Simulation summary

Formula & Space group & Method & Result \\
\hline
Li2ZrSe2S & Immm & HSE06 & calculated least direct gap 1.75 eV; calculated band gap with spin-orbit coupling 1.24 eV \\
YRuB2 & Pnma & r2SCAN & field gradient Vzz (B) 0.29 ×10²¹ V/m²; field gradient's asymmetry (B) 0.94; quadrupole coupling size (B) 0.284 MHz; highest NQR line (B) 0.161 MHz \\
Pd5AuSn3 & P63/mcm & r2SCAN & permittivity at 633 nm (ε1) -5.2; permittivity at 633 nm (ε2) 14 \\
Ba2RhTaO6 & P63/mmc & r2SCAN & electrons per atom (filled shells, O 2p) 5.0; band centre from the valence band top (filled shells, O 2p) -3.82 eV \\
Sc2NiZnC & P4/mmm & r2SCAN & unscreened plasma energy of free electrons 3.70 eV; least unscreened plasma energy over polarisations 3.49 eV; lowest plasmon 14.25 eV; sunlight absorbed by an opaque piece 47 %; daylight through a 10 nm film 29 %; width of hyperbolic range 0.00 eV \\
NiTiO3 & P1 & r2SCAN+U & elastic constant (C45) 4.1 GPa; elastic constant (C46) -1.8 GPa; elastic constant (C56) 4.1 GPa \\
SrPdSi & P21/c & r2SCAN & permittivity at 633 nm (ε1) -3.5; permittivity at 633 nm (ε2) 16 \\
Y2MgS3 & I4/mmm & HSE06 & calculated band gap 0.00 eV \\